Simulation summary

Compound; Space group; Case; Theory; Remark; Result; experiment
PtCu4 intermetallic; R-3m; -; AM05; -; electronic DOS in a window of about ±0.2 eV centered on the Fermi energy 0.339 states/eV per atom; -
LiZnC12 (lithium zinc carbide); P6/mmm; -; GGA-PBE; doubtful: it relaxed to a cell whose proportions differ from the given one's by over 8%; formation energy from the elements -0.04 eV/atom; -
indium (In); I4_1/amd; -; GGA-PBEsol; -; "D_calc 7.181 g/cm³; nearest-neighbor distance averaged over all atoms 3.039 Å; unit-cell parameter a 5.880 Å; lattice parameter c 3.071 Å; mean distance between the indium site and the 6 closest atoms 3.050 Å"; In (distorted fcc, I4/mmm): density = 7.3 g/cm³
Ag5Cl3Br2; Immm; -; GGA-PBEsol; -; calculated minimum direct band gap 0.709 eV; -
Sr3SnTi2O9 (strontium tin titanium oxide); Cmmm; -; rigid-ion Morse (force field); -; volume 12.5 Å^3/atom; -
MnFePtNi intermetallic; Pmmm; +6.75% shear deformation between [100] and [010]; GGA-PBE; -; "electronic DOS in a window of about ±0.4 eV centered on the Fermi energy 0.893 states/eV per atom; maximum atom-resolved spin moment 3.087 Bohr magnetons"; -
YLuSi2O7; C2/m; -; r²SCAN+rVV10; -; calculated minimum direct band gap 5.239 eV; -
PtSe (platinum selenide); Fm-3m; -; WC; -; bulk elastic modulus 150 GPa; -
gray tin (tin); -; -; BLYP; doubtful; electronic DOS in a window of about ±0.2 eV centered on the Fermi energy 0.127 states/eV per atom; -
As6SSe4Te4; -; atomically thin sheet; WC; doubtful: it includes the strain energy of another functional's geometry; formation energy from the elements -0.04 eV/atom; -
lanthanum lutetium oxide (LaLuO3); P3m1; (0001) biaxial strain, ε = -0.8%; GGA-PBEsol; -; ε⊥ (normal to the (0001) plane) 0.918 %; -
sinoite (disilicon dinitride oxide); -; (100) biaxial strain, ε = +3%; HSE06@PBE; -; calculated minimum direct band gap 6.158 eV; -